| crystal | system | functional | remark | Zn 2p core-level shift (CLS) from the mean Zn binding energy in the pristine film [eV] |
|---|---|---|---|---|
| low-density amorphous InGaZnO4 (5.53 g/cm³) | Zn atom (neighbours O at 1.89 and 1.98 Å; H at 1.69 and 1.73 Å; nearest metal Zn at 2.95 Å; 1.69 Å from the defect) at an O vacancy holding two H (charge 0; as two H on metals; the missing O was bonded to 1 Ga and 2 Zn; nearest metals Zn at 1.7 Å, Ga at 2.2 Å, Zn at 2.6 Å, Zn at 3.3 Å and Ga at 3.7 Å) | r²SCAN ΔSCF | not checked against measurements; a learned potential made the glass; includes a lasting rearrangement of the glass | 0.08 |